Simulation summary

r²SCAN run on wurtzite GaN [P6₃mc], Pd-for-Ga substitution, energetically preferred configuration in each charge state (remark: not checked against measurements) finished: transition level above valence band (0/-1) = 1.71 eV, pressure coefficient of the transition level's height above the valence band (0/-1) = 6 meV/GPa, pressure coefficient of the transition level's depth below the conduction band (0/-1) = 29 meV/GPa
HSE06 (partly with r2SCAN force constants) + T-matrix and Boltzmann transport run on 3C-SiC [F-43m], Pd on C's site, charge +2, no free-carrier scattering (remark: the same calculation in r2SCAN missed its lab check on dopants that give free carriers; the defect's scattering is probably a little low; may not be converged in the phonon mesh; rough, as it's largely extrapolated to long waves; from a small supercell, whose images affect the defect strongly) finished: lattice thermal conductivity at 300 K (1e21 defects/cm³) = 52.0 W/(m K)